Computed values

TaTc [Pm-3m], electrons by r2SCAN with spin–orbit coupling (remark: The undoped crystal's own electrons and holes change the coefficient by 10 μV/K or more up to 10²¹ per cm³ at 300 K, up to 10²¹ at 600 K and up to 10²¹ at 900 K, and the second set's often at heavier doping and lower temperature too. Those values, of which some even have their sign reversed, hang on the overlap, and on giving electrons and holes the same relaxation time. HSE06 gives these bands no gap) → S at carrier concentration 1e+18 cm⁻³ and T = 900 K 9 uV/K, S at carrier concentration 1e+19 cm⁻³ and T = 900 K 9 uV/K, S at carrier concentration 1e+20 cm⁻³ and T = 900 K 8 uV/K, S at carrier concentration 1e+21 cm⁻³ and T = 900 K 7 uV/K